Calculated properties

Boltzmann equation in r2SCAN gives Sc2GaTe (Cmcm) (remark: without scattering by electrons; metallic, and in good metals electrons carry most of the heat; the lattice part leaves out scattering by electrons, so may be too high) a ratio of largest to smallest principal lattice thermal conductivity at room temperature from the phonon Boltzmann equation at the r²SCAN level of 3.25, a smallest principal value of the lattice thermal conductivity tensor at room temperature calculated with the r²SCAN functional of 3.02 W m-1 K-1 and a r2SCAN BTE lattice thermal conductivity at room temperature, averaged over x, y and z of 7.41 W m-1 K-1.